DFT results

Ga3B5N5As3 [P3m1] / r²SCAN+rVV10 / formation energy 0.14 eV/atom
WOs3P6Sb2 [Cm], same cell size and shape as WMo3P6Sb2 / r2SCAN / density of states within about 0.4 eV of the Fermi level 0.430 states/eV per atom